We ran revPBE+D3(BJ) on low cristobalite (silicon(IV) oxide) (+3.6% biaxial strain parallel to (001)) and found that its energy relative to the unstrained structure is 7.475 meV per atom and its half-trace of the in-plane stress tensor (compression negative) is 2.374 GPa.